Simulation summary

formula & symmetry & case & functional & electronic DOS in a window of about ±0.4 eV centered on the Fermi energy [states/eV per atom] \\
\hline
MgTiPd intermetallic & P4/nmm, No. 129 & neutral palladium-on-titanium antisite defect (PdTi), 54-atom simulation cell & AM05 & 0.609 \\